First-principles data

When CeNiAlGa3 [Cmcm] is calculated with r2SCAN meta-GGA, the heat of formation is -0.5 eV per atom.
We ran r2SCAN meta-GGA on Cs2CaSnO4 [P1] and found that its heat of formation is -2.0 eV per atom.
We ran r2SCAN meta-GGA on Cu4In3Sn3Sb2 [R3m] and found that its heat of formation is 0.0 eV per atom.
We ran DFT (PBEsol) on Mo3AlC2 [P63/mmc] and found that its heat of formation is -0.1 eV per atom.